- hexagonal Sc3Ru3GeAs2 [P-62m]: DFT-r2SCAN formation enthalpy -1.05 eV atom⁻¹
- monoclinic LiCaCl3 [C2/m]: DFT-r2SCAN net magnetic moment μ 0.00 μB per atom
- KBr3 [Pnnm]: r2SCAN+rVV10 theoretical density 3.19 g/cm^3, E_coh per atom 2.34 eV atom⁻¹
- YCo4B4 [P42/nmc]: DFT-r2SCAN theoretical density 7.07 g/cm^3, formation energy with respect to competing phases 17 meV per atom, Fermi-level density of states 0.36 per eV per atom
- Li2TeO3 [P21/c]: r2SCAN+rVV10, averaged at 300 K avg. m_h* 2.11 m0
- ThSc2W2Al18 [Fd-3m]: DFT-r2SCAN formation enthalpy -0.28 eV atom⁻¹
- cubic RbCd2 [Fd-3m]: DFT-r2SCAN net magnetic moment μ 0.00 μB per atom
- Heusler LiAg2In [Fm-3m]: DFT-r2SCAN theoretical density 7.90 g/cm^3, E_coh per atom 2.65 eV atom⁻¹, Fermi-level density of states 0.27 per eV per atom